Calculated properties

Calculations on monoclinic AsBiSTe2 (P2/m) with revTPSS (remark: doubtful: it includes the strain energy of another functional's geometry) yield a formation energy from the elements of -0.16 eV per atom. Calculations on Sc2Ga (I4/mmm) with r²SCAN yield a formation energy from the elements of -0.46 eV per atom. With optB88-vdW, we obtain for monoclinic Mg2N3Ta (C2/m) (remark: doubtful: it includes the strain energy of another functional's geometry) a formation energy from the elements of -1.36 eV per atom. Calculations on rhombohedral CuSe2Y (R-3m) with r²SCAN yield a formation energy from the elements of -1.31 eV per atom. With r²SCAN, we obtain for rhombohedral CaLa2O6V (R-3) a formation energy from the elements of -3.33 eV per atom. Calculations on orthorhombic Ca3O4Zn (Cmmm) with PBEsol yield a formation energy from the elements of -2.57 eV per atom. With r²SCAN+SOC, we obtain for ScTaIr2 (Pm) a formation energy from the elements of -0.80 eV per atom. With LDA, we obtain for monoclinic Sb2Se2Sn2Te3 (Cm) a formation energy from the elements of -0.16 eV per atom. Calculations on cubic Ba3GeS5 (P-43m) with MACE-MPA-0 (machine-learned potential) yield a formation energy from the elements of -1.52 eV per atom. With r²SCAN, we obtain for monoclinic Cl2Te2Zr (C2/m) (remark: doubtful: it includes the strain energy of another functional's geometry) a formation energy from the elements of -1.32 eV per atom. With r²SCAN+SOC, we obtain for monoclinic Ag2BaS2SiTe2 (C2) a formation energy from the elements of -0.84 eV per atom. With r²SCAN, we obtain for MnFe2Pt (R-3m) (remark: not the ground state) a formation energy from the elements of -0.05 eV per atom. Calculations on orthorhombic Au2MnSe4Zr (Fmm2) with PET-OMat-S+D3(BJ) (machine-learned potential) yield a formation energy from the elements of -0.39 eV per atom. With r²SCAN, we obtain for rhombohedral Al2B2GaN5 (R3m) a formation energy from the elements of -0.96 eV per atom. Calculations on cubic IrMgTiZn (F-43m) with SevenNet-0 (machine-learned potential) yield a formation energy from the elements of -0.48 eV per atom. With RPA@r²SCAN, we obtain for monoclinic C3Mg2 (C2/m) (remark: doubtful: it includes the strain energy of another functional's geometry) a formation energy from the elements of 0.08 eV per atom. Measurements on C3Mg2 (Pnnm) find a formation enthalpy of 79.5 kJ/mol, or 0.165 eV/atom (298 K). With LDA, we obtain for cubic LiNaO (F-43m) a formation energy from the elements of -1.61 eV per atom. With PBEsol, we obtain for cubic AuBaPSr (F-43m) a formation energy from the elements of -0.87 eV per atom. Calculations on tetragonal AsMn3Te4 (I-42m) with r²SCAN (remark: not the ground state) yield a formation energy from the elements of -0.23 eV per atom. Calculations on orthorhombic Al3BP3Sb (Amm2) with PET-OMat-S (machine-learned potential) yield a formation energy from the elements of -0.32 eV per atom. With r²SCAN, we obtain for tetragonal Cd2CuInS4 (I-42m) a formation energy from the elements of -0.73 eV per atom. Calculations on orthorhombic As2BaSrZn (Cmc2_1) with r²SCAN yield a formation energy from the elements of -1.17 eV per atom. Calculations on KLiCu2Br4 (I222) with LDA (remark: doubtful: it includes the strain energy of another functional's geometry) yield a formation energy from the elements of -1.10 eV per atom. Calculations on LuVS4 (C2/c) with PBEsol yield a formation energy from the elements of -1.19 eV per atom. With SevenNet-0 (machine-learned potential), we obtain for hexagonal GaNi2Y (P6_3/mmc) a formation energy from the elements of -0.57 eV per atom. Calculations on monoclinic Si4TaTi2Zr (Pm) with r²SCAN+SOC yield a formation energy from the elements of -0.74 eV per atom. With r²SCAN+rVV10, we obtain for trigonal In3LaN6Sc2 (P3m1) a formation energy from the elements of -0.95 eV per atom. Calculations on rhombohedral Cd5S2Se2Te (R3m) with HSE06 yield a formation energy from the elements of -0.56 eV per atom. With rVV10, we obtain for monoclinic Mo2S2SeTe (Cm) a formation energy from the elements of -0.65 eV per atom. With PBEsol, we obtain for tetragonal HfN2Zr (P4/mmm) a formation energy from the elements of -1.90 eV per atom. With HSE06, we obtain for orthorhombic AlMg (Cmcm) (remark: doubtful: it includes the strain energy of another functional's geometry) a formation energy from the elements of 0.02 eV per atom. Calculations on Ca2MgTe3 (Cc) with MACE-MPA-0 (machine-learned potential) yield a formation energy from the elements of -1.24 eV per atom.